With B3LYP-D4/C-PCM, we obtain for the first transition state in the aqueous cleavage of the Si-C bond of Si(OH)3-CH2Cl (a cluster model of a low-k film, as made or after a plasma) by HF (3 further explicit waters, etchant at 1 mol/L, associative path; at this point: Si-F forms and 2 H transfers) a distance between the central Si and the leaving C of 1.903 Å, an imaginary frequency magnitude of 454 cm⁻¹, a length of the forming Si–F bond of 1.936 Å and a bond angle between the attacking and departing groups of 82 °.